According to GGA-PBEsol, tetragonal Cs$_{2}$KOBr (space group P4/mmm, tetragonal) has a m$_{e}$* of 0.34 m0.
According to r2SCAN meta-GGA, monoclinic In$_{3}$Al$_{3}$As$_{4}$Sb$_{2}$ (space group Cm, monoclinic) has a m$_{e}$* of 0.07 m0.
According to r2SCAN meta-GGA, monoclinic Ca$_{6}$Te$_{2}$Se$_{3}$ (space group C2/m, monoclinic) (remark: doubtful) has a m$_{e}$* of 0.63 m0.
At the HSE06 hybrid DFT level, InGa3Sb4 (space group R3m) shows a m$_{e}$* of 0.03 m0.
At the DFT-LDA level, monoclinic Cd$_{3}$Sc$_{3}$Sb$_{3}$SeS$_{2}$ (space group Cm, monoclinic) shows a m$_{e}$* of 0.19 m0.
At the TM level, cubic HfAuIn (space group F$\bar{4}$3m, cubic) (remark: doubtful: the gap is so narrow that the bands may be inverted) shows a m$_{e}$* of 0.27 m0.
At the vdW-DF3-opt1 level, cubic CoSbTe (space group P2$_{1}$3, cubic) shows a m$_{e}$* of 1.47 m0.
At the r2SCAN meta-GGA level, trigonal MgGeSnS$_{3}$ (space group P3m1, trigonal) shows a m$_{e}$* of 0.32 m0.
According to r²SCAN+D4, hexagonal ordered Fr$_{3}$SeI$_{0.5}$Br$_{0.5}$ (space group P$\bar{6}$m2, hexagonal) has a m$_{e}$* of 0.31 m0.
According to mBEEF, orthorhombic ordered RbIn$_{2}$I$_{0.5}$Cl$_{0.5}$Br$_{2}$ (space group Cmmm, orthorhombic) has a m$_{e}$* of 0.46 m0.
At the GGA-PBEsol level, trigonal ZrMn$_{2}$O$_{6}$ (space group P$\bar{3}$1m, trigonal) (remark: not the ground state; doubtful) shows a m$_{e}$* of 2.48 m0.
At the r²SCAN+SOC level, tetragonal Cs$_{2}$HgSiSe$_{4}$ (space group I$\bar{4}$2m, tetragonal) (remark: doubtful) shows a m$_{e}$* of 0.39 m0.
At the AM05 level, tetragonal ordered Ba$_{0.25}$Sr$_{0.5}$Ca$_{0.25}$O (space group P4/mmm, tetragonal) shows a m$_{e}$* of 0.53 m0.
At the GGA-PBEsol level, HfSn2GeO8 (space group C2/m) shows a m$_{e}$* of 0.28 m0.
According to GGA-PBEsol, rhombohedral magnesium fluorosilicate (space group R$\bar{3}$, rhombohedral) has a m$_{e}$* of 0.57 m0.
According to mTASK, Na2BaS2 (space group P-3m1) has a m$_{e}$* of 0.75 m0.
At the DFT-LDA level, NaMgAsO4 (space group I-4) shows a m$_{e}$* of 0.47 m0.
According to GGA-PBEsol, Sr2MnZnO2Se2 (space group Cm) (remark: doubtful) has a m$_{e}$* of 0.21 m0.
At the r²SCAN+D3(BJ) level, orthorhombic ordered In$_{2}$S$_{2}$Te$_{0.5}$Se$_{0.5}$ (space group Imm2, orthorhombic) shows a m$_{e}$* of 0.26 m0.
At the DFT-LDA level, orthorhombic Na$_{2}$PbI$_{4}$ (space group Cmmm, orthorhombic) shows a m$_{e}$* of 0.37 m0.
At the LMBJ level, tetragonal barium thioaluminate (space group I422, tetragonal) (remark: doubtful) shows a m$_{e}$* of 0.65 m0.
At the r²SCAN+SOC level, tetragonal Tl$_{2}$HSBr (space group P4mm, tetragonal) shows a m$_{e}$* of 0.39 m0.
According to GGA-PBEsol, cubic Sc$_{5}$AuS$_{8}$ (space group F$\bar{4}$3m, cubic) has a m$_{e}$* of 0.34 m0.
According to r2SCAN meta-GGA, rhombohedral YCd$_{2}$SbO$_{6}$ (space group R3, rhombohedral) has a m$_{e}$* of 0.30 m0.
At the r2SCAN meta-GGA level, rhombohedral MnPtBr$_{6}$ (space group R$\bar{3}$, rhombohedral) shows a m$_{e}$* of 1.32 m0.
According to LAK, rhombohedral K$_{4}$CdAs$_{2}$ (space group R$\bar{3}$m, rhombohedral) (P = 2 GPa) has a m$_{e}$* of 0.27 m0.
At the r2SCAN meta-GGA level, hexagonal RbAlSi (space group P6$_{3}$/mmc, hexagonal) shows a m$_{e}$* of 0.26 m0.
According to TASK, cubic CaBeSi (space group F$\bar{4}$3m, cubic) has a m$_{e}$* of 0.39 m0.
According to DFT-LDA, trigonal Cs$_{3}$HF$_{2}$ (space group P$\bar{3}$m1, trigonal) has a m$_{e}$* of 0.48 m0.
According to r²SCAN+D3(BJ), monoclinic HgSb$_{2}$Se$_{2}$Cl$_{2}$ (space group C2/m, monoclinic) has a m$_{e}$* of 0.21 m0.
According to vdW-DF3-opt1, CsHgBiF6 (space group P3) has a m$_{e}$* of 2.07 m0.
At the DFT-LDA level, tetragonal BeGeN$_{2}$ (space group I$\bar{4}$2d, tetragonal) shows a m$_{e}$* of 0.36 m0.